Calculated properties

## SiI2CH3* → CH3* + SiI2* on Si-terminated PtSi(011) (b < a < c)
rev-vdW-DF2 results
remark: this method missed its lab check
activation energy (E_a) relative to the adsorbed reactant state: 1.27 eV

## the aqueous cleavage of the Si-N bond of Si(NH2)3-NHBH2 (a cluster model of SiBN) by H3PO4, 3 further explicit waters, etchant at 1 mol/L, an alternative to the lowest path found, associative path
ωB97M-V/C-PCM//B3LYP-D4 results
remark: this method missed its lab check; ωB97M-V's Si-N barriers are far below those from measured etch rates
largest free energy barrier at 25 °C measured from the reactants or any preceding minimum: 119.0 kJ mol⁻¹

## Ga-doped Si3Ge (P-4m2, 1.5×10²¹ cm⁻³, 12.5% of Ge sites substituted), ordered alloy, periodic array of neutral dopants, at the undoped r2SCAN lattice, no spin-orbit coupling
DFT-r2SCAN results
remark: not checked against measurements
ratio of doped to pristine band group velocity at the Fermi level, with supercell folding corrected for: 1
unfolded spectral weight at the Fermi level: 84 %
site-projected band weight on Ga (Fermi surface): 9.3 %
percentage contribution of the replaced atom to the undoped band at the Fermi level: 4.2 %

## beta-Ga2O3 (space group C2/m), vacancy of Ga next to a vacancy of O, in its lowest form at each charge
DFT-r2SCAN results
remark: the supercell may bias an open shell's anisotropy; not checked against measurements
lowest principal elastic dipole moment at charge 0 (positive sign: defect expands the lattice): -9.5 eV
second-largest principal component of the elastic dipole tensor for charge state 0 (positive if the defect expands the lattice): -6.3 eV
largest principal value of the elastic dipole tensor in charge state 0 (positive for lattice expansion): 1.8 eV

## BCl3 on amorphous HfO2 with 6.7 OH/nm², coverage 0.84 per nm², intact
ωB97M-V//r²SCAN+rVV10 results
remark: not checked against measurements; one small patch, and a learned potential made the glass; a bond of the surface opens
adsorption energy E_ads (negative = exothermic): -2.25 eV

## OH⁻-induced Si–C bond scission in Si(OH)3–CH3 (low-k OSG cluster model) in aqueous solution, 3 further explicit waters, etchant at 1 mol/L, associative path
LC-ωPBE-D3(BJ)/SMD//B3LYP-D4 results
remark: this method missed its lab check
Gibbs free energy of association of the separated reactants into the reactant complex at 25 °C: 7.7 kJ mol⁻¹
activation free energy from the separated reactants to the first transition state (Si–O bond formation) at 25 °C: 60.3 kJ mol⁻¹
G(adduct intermediate) − G(separated reactants) at 25 °C: 45.3 kJ mol⁻¹
G_rel(TS2) at 25 °C (Si–C bond rupture and H transfer, separated reactants = 0): 142.1 kJ mol⁻¹
Gibbs free energy of the product complex relative to the separated reactants at 25 °C: -92.5 kJ mol⁻¹

## amorphous indium gallium zinc oxide with an atomic ratio of In:Ga:Zn = 4:2:3, O atom (bonded to 2 In, 1 Ga and 1 Zn; 2.77 Å from the defect) at an O vacancy holding one H (charge +1; as H on metal; the missing O was bonded to 2 In and 2 Zn; nearest metals In at 2.0 Å, Zn at 2.2 Å, In at 2.3 Å, Zn at 2.6 Å and In at 3.4 Å)
DFT-r2SCAN results
remark: such values missed their lab check; a learned potential made the glass
¹⁷O quadrupolar coupling constant C_Q: 3.56 MHz
asymmetry parameter η of the electric field gradient tensor: 0.53

## SiMe2(NMe2)2 adsorbed on amorphous SiO2 with 4.1 OH per nm², coverage 0.69 per nm², intact
HSE06-D3//r²SCAN+rVV10 results
remark: the same calculation in r2SCAN+rVV10 missed its lab check; one small patch, and a learned potential made the glass; the surface is metastable, as it has a lower form
adsorption energy E_ads (negative = exothermic): -1.28 eV